DFT results

[HSE12s] rhombohedral CaNi₄O₈ (space group R3̄m, No. 166), substitutional S impurity at the Ni site (site 1 of 2), 1 out of 8: total magnetic moment per cell = 6 Bohr magnetons, maximum spin magnetic moment on a single atom = 1.784 Bohr magnetons
[HSE06+D3(BJ)] trigonal Hf₃S₅Te (space group P3m1, No. 156), substitutional Cl impurity at the S site (site 3 of 5), 1 out of 20: near-Fermi-level density of states (DOS, window half-width ≈ 0.4 eV) = 0.210 states/eV per atom
[r²SCAN+SOC] hexagonal MoRu₅ (space group P6̄m2, No. 187), substitutional Ni impurity at the Ru site (site 4 of 6), 3.33% Ni substitution: near-Fermi-level density of states (DOS, window half-width ≈ 0.4 eV) = 0.890 states/eV per atom
[DFT (r2SCAN)] La3Ni8Au (space group Cm), neutral La vacancy (next to 4 La and 12 Ni), 36-atom cell: avg. 1NN radial relaxation around the defect (+ outward, − inward) = -0.055 Å, maximum change in position of a host atom = 0.489 Å
[DFT (r2SCAN)] trigonal Rh₂Te (space group P31m, No. 157), neutral Te vacancy defect (site 1 of 2), 27-atom simulation cell: near-Fermi-level density of states (DOS, window half-width ≈ 0.4 eV) = 0.948 states/eV per atom
[HSE06+D3] orthorhombic GaSF (space group Pnnm, No. 58), substitutional As impurity at the S site, 1 out of 8: calculated max. energy gap near EF = 1.933 eV, calculated E_gap (HOMO-LUMO) = 1.933 eV, total magnetic moment per cell = 1 Bohr magnetons, maximum spin magnetic moment on a single atom = 0.413 Bohr magnetons
[DFT-PBEsol] rhombohedral Fe₃SnGe(101̄1) slab (space group R3̄m, No. 166), t_film = 8.5 Å: surface energy per unit area = 1.49 J m⁻²
[DFT (r2SCAN)] monoclinic Ti₂CoIrRh₂ (space group P2/c, No. 13): V/N = 13.7 A^3/atom
[DFT-PBEsol] monoclinic NbIr (space group P2₁/m, No. 11): heat of formation = -0.52 eV/atom
[SevenNet-0 (machine-learned potential)] Nd2BiSb3O8I2 (space group I4mm): heat of formation = -1.95 eV/atom
[DFT (LDA)] Mo2S3Se (space group Pmc21), neutral S vacancy (site 2 of 3), 24-atom cell: calculated E_gap (HOMO-LUMO) = 0.123 eV
[HSE12] tetragonal Mg₄Ga₂N(110) slab (space group I4₁/amd, No. 141), t_film = 4.5 Å (remark: doubtful): workfunction = 3.79 eV
[SevenNet-l3i5 (machine-learned potential)] orthorhombic barium germanate(100) slab (space group P2₁2₁2₁, No. 19), t_film = 6.8 Å: surface energy per unit area = 0.54 J m⁻²
[DFT (r2SCAN)] Sc6MnAs2, (10-10) film, about 12 Å thick (on the ordered crystal's own axes): workfunction = 3.00 eV
[hybrid DFT (HSE06)] Ir2ZnAl (space group Fm-3m): near-Fermi-level density of states (DOS, window half-width ≈ 0.2 eV) = 0.188 states/eV per atom, mean Fermi velocity ⟨vF⟩ = 12.61 10⁵ m/s
[HISS] monoclinic K₂Li₂ThS₄(010) slab (space group C2/m, No. 12), t_film = 6.2 Å (remark: doubtful: it includes the strain energy of another functional's geometry): surface energy per unit area = 0.73 J m⁻²